Calculated properties

According to HSE06, the (010) surface of Ca2Cu2Sn in C2/c (5.6 Å film) (remark: doubtful: it includes the strain energy of another functional's geometry) has a surface energy of 0.78 J/m2.